Computed values

Formula & Space group & lab value & Method & Result \\
\hline
monoclinic C$_{5}$H$_{7}$Cl$_{3}$O & P2$_{1}$/c & - & r²SCAN+rVV10 & n-type DOS effective mass 5.5 mₑ; effective density of states in the conduction band at 300 K 3.2e+20 cm⁻³; energy difference between the first and second conduction bands 0.00 eV; valence band DOS mass 25 mₑ; effective density of states in the valence band at 300 K 3.2e+21 cm⁻³; energy spacing of the two uppermost valence bands 0.00 eV \\
monoclinic La$_{2}$Pt$_{4}$Y$_{3}$ & P2$_{1}$/c & - & DFT (r2SCAN) & Fermi-level DOS projected onto La 5d orbitals (per eV per La atom) 1.02; Fermi-level DOS projected onto La 4f orbitals (per eV per La atom) 0.13; Fermi-level DOS projected onto Y 4d orbitals (per eV per Y atom) 0.88; Fermi-level DOS projected onto Pt 5d orbitals (per eV per Pt atom) 0.12 \\
ZnF2 & Pa-3 & ZnF2 (rutile, P42/mnm): longitudinal speed of sound = 5.643 km/s (296 K, isotropic Hill average from single-crystal elastic constants, ultrasonic pulse), transverse speed of sound = 2.818 km/s (298 K, Hill average of single-crystal constants, ultrasonic pulse), Debye temperature = 416.7 K (296 K, from elastic constants, from Hill average sound velocities at room temperature, ultrasonic pulse) & DFT (r2SCAN) & K/μ 2.70; speed of sound (longitudinal) 6.02 km s⁻¹; S-wave velocity V$_{S}$ 3.00 km s⁻¹; Debye-averaged speed of sound 3.36 km s⁻¹; T$_{Debye}$ 457 K; minimal lattice thermal conductivity (k$_{min}$) 1.4 W/(m·K) \\
tetragonal LaPd$_{4}$Te$_{2}$ & P4$_{2}$/mnm & - & DFT (r2SCAN) & C$_{abs}$/V of a small sphere in water (400–700 nm) 17 μm²/μm³; C$_{abs}$/V of a small sphere in water (700–1350 nm) 5.1 μm²/μm³ \\